Computed values

Task: estimate the a learned potential result for CrScMgS₄ (space group Imma) (pair: Cr Sc).
Answer: cost of the cheapest exchange of two atoms by a learned potential, in cells that it relaxed and DFT didn't -0.25 eV and height of the lowest other order in the smallest cells, or in any if it lies clearly below the crystal, by a learned potential, in cells that it relaxed and DFT didn't -15 meV per atom

Q: What does a learned potential give for Cd₄HgS₅ (space group R3m) (pair: Cd Hg)?
A: The cost of the cheapest exchange of two atoms by a learned potential, in cells that it relaxed and DFT didn't is 0.00 eV and the height of the lowest other order in the smallest cells, or in any if it lies clearly below the crystal, by a learned potential, in cells that it relaxed and DFT didn't is 0.0 meV per atom.

Task: estimate the a learned potential result for Ga7AlP8 (space group F-43m) (pair: Al Ga).
Answer: cost of the cheapest exchange of two atoms by a learned potential, in cells that it relaxed and DFT didn't -0.01 eV and height of the lowest other order in the smallest cells, or in any if it lies clearly below the crystal, by a learned potential, in cells that it relaxed and DFT didn't -1 meV per atom

Task: estimate the a learned potential result for Rh4In3Ga (space group P4/mmm) (pair: Ga In).
Answer: cost of the cheapest exchange of two atoms by a learned potential, in cells that it relaxed and DFT didn't 0.31 eV and height of the lowest other order in the smallest cells, or in any if it lies clearly below the crystal, by a learned potential, in cells that it relaxed and DFT didn't 9 meV per atom

Task: estimate the a learned potential result for Al₂SiTe (space group I4̄2d) (pair: Si Te).
Answer: cost of the cheapest exchange of two atoms by a learned potential, in cells that it relaxed and DFT didn't 0.83 eV and height of the lowest other order in the smallest cells, or in any if it lies clearly below the crystal, by a learned potential, in cells that it relaxed and DFT didn't 8 meV per atom

Q: What does a learned potential give for Ru₂ZrSc (space group Fm3̄m) (pair: Sc Zr)?
A: The cost of the cheapest exchange of two atoms by a learned potential, in cells that it relaxed and DFT didn't is 0.06 eV and the height of the lowest other order in the smallest cells, or in any if it lies clearly below the crystal, by a learned potential, in cells that it relaxed and DFT didn't is 0.0 meV per atom.

Task: estimate the a learned potential result for full-Heusler InNi₂Sc (pair: In Sc).
Answer: cost of the cheapest exchange of two atoms by a learned potential, in cells that it relaxed and DFT didn't 1.32 eV and height of the lowest other order in the smallest cells, or in any if it lies clearly below the crystal, by a learned potential, in cells that it relaxed and DFT didn't 44 meV per atom

Q: What does a learned potential give for Ti4CN3 (space group R-3m) (pair: C N)?
A: The cost of the cheapest exchange of two atoms by a learned potential, in cells that it relaxed and DFT didn't is -0.20 eV and the height of the lowest other order in the smallest cells, or in any if it lies clearly below the crystal, by a learned potential, in cells that it relaxed and DFT didn't is -13 meV per atom.

Task: estimate the a learned potential result for CdAg₇ (space group Fm3̄m).
Answer: cost of the cheapest exchange of two atoms by a learned potential, in cells that it relaxed and DFT didn't 0.01 eV and height of the lowest other order in the smallest cells, or in any if it lies clearly below the crystal, by a learned potential, in cells that it relaxed and DFT didn't 0.0 meV per atom

Task: estimate the a learned potential result for GaAl2P3 (space group P3m1) (pair: Al Ga).
Answer: cost of the cheapest exchange of two atoms by a learned potential, in cells that it relaxed and DFT didn't 0.00 eV and height of the lowest other order in the smallest cells, or in any if it lies clearly below the crystal, by a learned potential, in cells that it relaxed and DFT didn't 0.0 meV per atom

Task: estimate the a learned potential result for Y3GaTe2 (space group C2/m) (pair: Ga Te).
Answer: cost of the cheapest exchange of two atoms by a learned potential, in cells that it relaxed and DFT didn't 0.18 eV and height of the lowest other order in the smallest cells, or in any if it lies clearly below the crystal, by a learned potential, in cells that it relaxed and DFT didn't -2 meV per atom

Task: estimate the a learned potential result for L12 Ni₃Fe (pair: Fe Ni).
Answer: cost of the cheapest exchange of two atoms by a learned potential, in cells that it relaxed and DFT didn't 0.49 eV and height of the lowest other order in the smallest cells, or in any if it lies clearly below the crystal, by a learned potential, in cells that it relaxed and DFT didn't 15 meV per atom